DFT (r2SCAN) gives substitutional Si on the Al site in B3 aluminum phosphide (remark: this charge state isn't settled) a Si–P nearest-neighbour bond length for charge 0 of 2.31 Å and an off-center distance of the Si dopant, charge state 0 of 0.07 Å.